Simulation summary

Within r2SCAN+rVV10, K3ScPu2S6 [C2/m] is found to have a mean atomic volume of 25.4 Å³ per atom.

Within r²SCAN, KBaPaO4 [I4mm] is found to have a mean atomic volume of 18.7 Å³ per atom.

Li2PmNpO6 [R-3] was studied in r²SCAN, where its mean atomic volume equals 13.1 Å³ per atom.

Within r²SCAN, Ca12Au5N2 [C2/m] is found to have a mean atomic volume of 27.9 Å³ per atom.

Within r²SCAN, LaRh2Si2 [P4/nmm] is found to have a mean atomic volume of 17.6 Å³ per atom.

ZrRh6Zn5 [Cmmm] was studied in r²SCAN, where its mean atomic volume equals 13.9 Å³ per atom.

Ca2Pd5Si3 [Ibam] was studied in r²SCAN, where its mean atomic volume equals 18.0 Å³ per atom.

Within r²SCAN, ScHfAu4 [P4/mmm] is found to have a mean atomic volume of 18.3 Å³ per atom.

HfZrTiNi2Pd2As4 [Pm] was studied in r²SCAN, where its mean atomic volume equals 16.6 Å³ per atom.

Within r²SCAN, Y6MgIn [Pm-3] is found to have a mean atomic volume of 29.8 Å³ per atom.

Y2PdAu [Amm2] was studied in r²SCAN, where its mean atomic volume equals 23.1 Å³ per atom.

Within r²SCAN, Ag4Au8Sb [Pmm2] is found to have a mean atomic volume of 18.8 Å³ per atom.